Within r2SCAN+rVV10, the etch step F2(g) → 2 F (near the surface, with no covalent bond to it), with none of the surface's bonds parted, where those two aren't free atoms, but lie 2.0 Å apart as the molecule's anion (the first reaction of F2 near the C-C back bond of (*C)3CH) on diamond(111), with one H on each top C atom (0.88 nm² cell) (remark: a state is metallic, and so sensitive to the k-mesh; the gas has taken charge in one state, which semilocal DFT tends to put too low; charges from the smooth valence density) is found to have a total Bader charge of the atoms that came from the gas (with the products adsorbed) of -0.92 e.

A Si atom (in Cl3Si; bonded to 3 Cl, and to Si of the surface) of the adsorbed product of the step SiCl3* → SiCl2* + Cl* (earlier: Si2Cl6 dissociates at its bond to SiCl3; SiCl3 = trichlorosilyl) on bare β-Si3N4(0001) (coverage 0.67 per nm²) was studied in PBEsol ΔSCF on r2SCAN+rVV10 geometries (remark: its lab check passed, but had no case like this; the surface is metastable, as it has a lower form; the product may have lower forms), where its core-level Si 2p3/2 binding energy (from the vacuum level of the adsorbate-free surface, calibrated to one measured line) equals 107.49 eV and its core-level Si 2p3/2 binding-energy shift (relative to the substrate's own line) equals 0.76 eV.

Within rev-vdW-DF2 with HSE06 band edges, a S dopant on an O site (S_{O}) in cubic La2O3 in Ia-3 (chemical potentials referenced to the elemental phases) (remark: not checked against measurements) is found to have a formation energy with Fermi level in mid gap of 3.09 eV and a most stable charge with Fermi level in mid gap of 0.00 e.

a single Ga adatom on Ru(0001), with a full layer of H in fcc hollows was studied in r2SCAN+rVV10, where its distance to the nearest H atom (at the easiest hop's saddle) equals 2.17 Å, its height above the clean surface's outermost atom (at the easiest hop's saddle) equals 1.61 Å, its Bader charge (at the easiest hop's saddle) equals 0.49 e and its magnitude of its Hirshfeld spin moment (at the easiest hop's saddle) equals 0.00 μB.

N on O's site next to Si on Hf's site in HfO2 in Pca21 (charge -1, at a 4-fold site of O, C1 symmetry, local vibrational mode: the 2nd highest of 3, mainly a stretch of O-Si) was studied in DFT-r2SCAN (remark: the structure may be metastable in r2SCAN), where its share of the mode's kinetic energy (on an O 1.67 Å from the defect's Si) equals 0.47, its share of the mode's kinetic energy (on the defect's Si) equals 0.27, its share of the mode's kinetic energy (on an O 1.68 Å from the defect's Si) equals 0.05 and its share of the mode's kinetic energy (on the defect's N) equals 0.04.

the gas-phase ion-pair formation e⁻ + BCl2(acac) → BCl(acac)⁺ + Cl⁻ + e⁻ (acac: acetylacetonato) was studied in CCSD(T)//ωB97X-D3(BJ) (remark: not checked against measurements), where its thermochemical threshold energy at 0 K equals 6.00 eV.

Within RPBE//rev-vdW-DF2, the reaction SiH2Cl2* → SiHCl2* + H* on Si-terminated C54-TiSi2(111) precovered with 5.9 I per nm² (1.36 nm² cell) (remark: the surface itself rearranges; the layer rearranges into a lower form than its reference; the layer has a lower arrangement that the search missed; counts from the reactant's rearranged layer; the top may be too high, as its layer is in a higher form than the reactant's; the reactant is unbound in this method, so this means little) is found to have an activation barrier from the adsorbed reactant of 1.57 eV.

An Au dopant on a Ca site (Au_{Ca}) in cubic CaF2 was studied in DD-RSH-CAM, where its distance from the Au atom to its nearest neighbour, Ca (charge -4) equals 2.80 Å and its displacement of the Au atom from the lattice site (charge -4) equals 1.15 Å.

Mg on In's site next to Sn on In's site in bixbyite In2O3 in Ia-3 (in its lowest form at each charge) was studied in DFT-HSE06 (remark: not checked against measurements), where its change in formation energy at a hydrostatic volume change of -1.5% (charge 0) equals -109 meV, its change in formation energy at a hydrostatic volume change of +1.5% (charge 0) equals 100 meV, its change in formation energy at -2% biaxial strain in the (001) plane in the most favourable orientation (charge 0) equals -148 meV, its change in formation energy at +2% biaxial strain in the (001) plane in the most favourable orientation (charge 0) equals 134 meV, its change in formation energy at -1% strain under uniaxial stress along [110] in the most favourable orientation (charge 0) equals -40 meV and its change in formation energy at +1% strain under uniaxial stress along [110] in the most favourable orientation (charge 0) equals 9 meV.

The reaction H(g) + SiH2Cl* → SiH2* + HCl(g) (abstraction by a radical) at a surface C atom at a step's edge on H-precovered 4H-SiC(0001) surface with bilayer steps, bare only where the reaction needs open sites (neighbouring C capped by H, 2.62 nm² simulation cell) was studied in r2SCAN+rVV10, where its H-Cl distance at the transition state (a bond that the reaction forms) equals 1.56 Å, its Si-Cl distance at the transition state (a bond that the reaction breaks) equals 2.31 Å and its lower bound on the transition state's imaginary frequency equals 469 cm-1.

A B–C defect pair (B_{Al}–C_{N}) in w-AlN (charge 0, spin 1/2, about C1 symmetry, nucleus: N with 1 B at 1.66 Å and 3 Al at 1.91 to 1.92 Å, 2.66 Å from the atom with the most spin) was studied in DFT-HSE06, where its net p spin on the atom (in its PAW sphere) equals 0.026 electrons.

Within DFT-r2SCAN, a Si vacancy near the interface of SiO2 on the polar faces of 4H-SiC (model 3) (5.8 Å into the 4H-SiC from interface 1, the Si face, (0001), of 4H-SiC against SiO2, at a site bonded to 4 C, Fermi level at the VBM of 4H-SiC, against Si) (remark: one site in one model; the defect moves or rebonds away from this site; includes a wider rearrangement of the stack; not checked against measurements) is found to have a formation energy (charge +1) of 5.48 eV.

*CH3CH2CHC → *CH3CHCHC + *H over Rh(100) was studied in optB88-vdW//rev-vdW-DF2 (remark: the same calculation in rev-vdW-DF2 missed its lab check), where its activation barrier from the adsorbed reactant equals 0.55 eV.

An Ir dopant on an Al site (Ir_{Al}) in corundum (Al2O3) (charge -3, spin 1/2, about C1 symmetry, nucleus: O with 4 Al at 1.79 to 2.08 Å, 2.84 Å from the atom with the most spin) was studied in DFT-HSE06 (remark: this charge is never the stable one), where its net p spin on the atom (in its PAW sphere) equals 0.007 electrons.

Within DFT-r2SCAN, an O atom (bonded to 2 In and 2 Zn; 3.09 Å from the defect) at an O vacancy with one H 4.1 Å away (charge -1; as H on metal; the missing O was bonded to 1 In and 3 Zn; the metals nearest to the vacant site are In at 1.4 Å, Zn at 1.8 Å, Zn at 2.1 Å, Zn at 2.7 Å and Zn at 3.3 Å) in amorphous ternary oxide containing indium and zinc in a mole ratio of 1 to 3 (remark: not checked against measurements; a learned potential made the glass; it may ionize in a larger cell; metals trap two of the electrons, and in HSE06 such forms are almost never as stable as charge +1; without the cell's charged background, about 0.2 eV higher per unit of positive charge; with the core hole its sign may differ) is found to have an initial-state O 1s binding-energy shift (relative to its element's mean in the defect-free film) of 0.33 eV and an initial-state O 1s binding-energy shift (relative to the same atom without the defect) of 0.01 eV.

Within DFT-r2SCAN, an O atom (bonded to 2 In and 2 Zn; 2.52 Å from the defect) at interstitial H (charge +1; as a hydroxyl; nearest metals In at 2.5 Å, In at 2.6 Å, Zn at 2.6 Å, In at 2.7 Å and Zn at 2.7 Å) in a-In–Ga–Zn–O with cation ratio In:Ga:Zn = 5:1:3 (remark: such values missed their lab check; a learned potential made the glass) is found to have a quadrupole coupling C_Q of ¹⁷O of -2.10 MHz and a field-gradient asymmetry η of 0.80.

Within PBEsol + Landauer transport, θ-CuAl2 (211) twin boundary with Mo replacing Cu (solute coverage 1.36 atoms/nm²) (remark: the same calculation in r2SCAN missed its lab check on pure metals' clean boundaries; may include another fault beside the boundary; may not be converged) is found to have a specific resistance added to the clean boundary's of 0.136 fΩ m², a specific resistance of 1.00 fΩ m², a mean electron reflection probability of 49.8 % and a Landauer conductance per area of 0.4961 ×10¹⁵ S/m².

ZnTe in F-43m (in tension along [110], other stresses relaxed) was studied in DFT-r2SCAN, where its transverse strain (along [001], at 30% tensile strain) equals -19.4 % and its transverse strain (along [001], at 32.5% tensile strain) equals -21.0 %.

As on an interstitial site at the 90° Lomer dislocation in cubic Si in Fd-3m (Burgers vector 1/2⟨110⟩, line along ⟨110⟩, glide plane (001), core structure: 5/7 ring, one defect per 15.4 Å of line) was studied in DFT-r2SCAN (remark: this method missed its lab check; the crystal between the cell's cores is strongly sheared), where its binding energy to the dislocation (positive if they attract, Fermi level 0.21 eV above the valence band) equals 3.05 eV and its binding energy to the dislocation (positive if they attract, Fermi level 0.54 eV above the valence band) equals 3.35 eV.

Within rev-vdW-DF2 with HSE06 band edges, an Y dopant on a Ga site (Y_{Ga}) in cubic AlGa3P4 in P-43m (ordered alloy, chemical potentials referenced to the elemental phases) (remark: not converged with the cell's size; not checked against measurements) is found to have a formation energy with Fermi level in mid gap of -0.02 eV and a most stable charge with Fermi level in mid gap of 0.00 e.

Within DFT-r2SCAN, a single Ge vacancy in the near-interface region of HfO2 on (001)-oriented Ge (Ge side of interface 1 (upper Ge(001) face adjoining HfO2), depth 3.2 Å, site with 4 Ge neighbors) (remark: one site in one model; includes a wider rearrangement of the stack; an unsure charge correction; the same calculation in HSE06 missed its lab check) is found to have an effective correlation energy U (charge +3) of 0.15 eV, an effective correlation energy U (charge +2) of 0.55 eV and an effective correlation energy U (charge +1) of 0.11 eV.

Within DFT-r2SCAN, a Re dopant on an In site (Re_{In}) in monoclinic Al7InN8 in Cm (ordered alloy) is found to have a distance from the Re atom to its nearest neighbour, N (charge +4) of 1.83 Å, a displacement of the Re atom from the lattice site (charge +4) of 0.05 Å, a distance from the Re atom to its nearest neighbour, N (charge +3) of 1.87 Å, a displacement of the Re atom from the lattice site (charge +3) of 0.06 Å, a distance from the Re atom to its nearest neighbour, N (charge +2) of 1.92 Å and a displacement of the Re atom from the lattice site (charge +2) of 0.07 Å.

Zn transport along the coincidence interface of Cu(111) with SiO2(0001) (α-quartz, O-terminated) (near-coincidence 4:1 cell, rotated through 0°, SiO2 layer under 2.8% and 2.8% in-plane strain) was studied in RPBE (remark: the same calculation in r2SCAN missed its lab check; an idealized interface; may depend on the cell's width), where its migration barrier of the Zn interstitial or interstitialcy (along [-101]) equals 0.60 eV and its migration barrier of the Zn interstitial or interstitialcy (along [1-21]) equals 0.60 eV.

the reaction SiH3CH3* → SiH2CH3* + H* on Si-terminated CoSi2(111) precovered with 3.4 acac per nm² (1.49 nm² cell, acac: acetylacetonate) was studied in rev-vdW-DF2 (remark: this method missed its lab check on clean surfaces' barriers; the layer has a lower arrangement that the search missed; the clean surface's cell may differ in width), where its energy of the transition state less that on the clean surface, both relative to the gas equals 0.75 eV.

The reaction Sb (adatom) + P (top layer) → Sb (top layer) + P (adatom) (an adatom's exchange into the top layer) on clean (110)-oriented InP surface (1.47 nm² supercell) was studied in HSE06-D3(BJ)//r2SCAN+rVV10 (remark: not checked against measurements), where its activation barrier equals 1.03 eV and its reverse barrier (from an intermediate) equals 0.50 eV.

Within RPBE ΔSCF on r2SCAN+rVV10 geometries, a C atom (bonded to 3 H and N; C-N 1.36 Å; one of 2 alike) of intact adsorbed HfCp(NMe2)3 on Ir(111) with a quarter monolayer of O adsorbed at fcc hollows in a (2×2) pattern (coverage = 0.98/nm2) (remark: not checked against measurements) is found to have a core-level C 1s binding-energy shift (relative to C bonded to 3 H and N in gaseous HfCp(NMe2)3, after adding the adsorbate-free surface's work function) of -0.51 eV.

A Ga atom (with a share of the trapped electrons; neighbours O at 1.84, 1.87 and 1.88 Å; nearest metal In at 2.64 Å; 1.71 Å from the defect) at an O vacancy with one H 2.3 Å away (charge -1; as H on metal; the missing O was bonded to 1 In and 2 Ga; the metals nearest to the vacant site are Ga at 1.7 Å, In at 1.7 Å, Ga at 2.2 Å, Zn at 3.2 Å and In at 3.2 Å) in a-In–Ga–Zn–O with cation ratio In:Ga:Zn = 2:1:1 was studied in LAK on r2SCAN geometries (remark: such values missed their lab check; a learned potential made the glass; it may ionize in a larger cell; metals trap two of the electrons, and in HSE06 such forms are almost never as stable as charge +1), where its quadrupole coupling C_Q of ⁷¹Ga equals 17.0 MHz and its field-gradient asymmetry η equals 0.57.

the reaction CH3CH2OH* → CH2CH2OH* + H* on Mo(110) precovered with 2.3 acac per nm² (1.75 nm² cell, acac: acetylacetonate) was studied in harmonic transition-state theory on RPBE//rev-vdW-DF2 (remark: the layer has a lower arrangement that the search missed; the reactant is unbound in this method, so this means little), where its log10 of the forward rate constant in s⁻¹ (200 °C) equals 0.5, its log10 of the forward rate constant in s⁻¹ (300 °C) equals 2.4 and its log10 of the forward rate constant in s⁻¹ (400 °C) equals 3.8.

Within DFT-PBEsol, cubic Co in Fm-3m (tensile loading in the [100] direction, uniaxial stress state) (remark: past the first instability in PBEsol) is found to have a strain energy (at 45% tensile strain) of 806.8 meV/atom and a strain energy (at 47.5% tensile strain) of 863.5 meV/atom.

an extra Ir atom in amorphous Si4O5N2 (charge -1, Fermi level at mid-gap, mean over cells' lowest sites) was studied in DFT-r2SCAN (remark: not checked against measurements; a learned potential made the glass), where its solution energy (against bulk Ir) equals 2.82 eV and its solution energy (against a free Ir atom) equals -4.28 eV.

An interstitial H atom (H_{i}) in cubic Cu2O in Pn-3m (μ_tot(q = +1) = 0 μB, μ_tot(q = 0) = 1 μB, q = +1 in a metastable atomic configuration) was studied in DFT-HSE06 (remark: such energies were too low in their lab check), where its vertical emission energy if radiative (electron capture at charge +1) equals 1.55 eV, its vertical photoionization energy (electron release from charge 0) equals 1.80 eV, its vertical emission energy if radiative (hole capture at charge 0) equals 0.23 eV and its vertical photoionization energy (hole release from charge +1) equals 0.48 eV.

He trapped at a vacancy of Ni in Ni2Si in Pnma (the lowest of the inequivalent Ni sites, He next to 5 Si and 8 Ni) was studied in DFT-r2SCAN, where its shortest He-Si distance equals 2.37 Å, its shortest He-Ni distance equals 2.54 Å and its distance of He from the nearest ideal Ni site (a vacated one) equals 0.02 Å.